tetragonal ordered WCr₂Ge₀.₅Si₀.₅ (No. 123) by MACE-MPA-0 (machine-learned potential) -> average volume per atom 13.2 Å3/atom
tetragonal InPtRhSc (100) surface (No. 119), 6.4 Å thick by HSE12s -> calculated bandgap energy 0.00 eV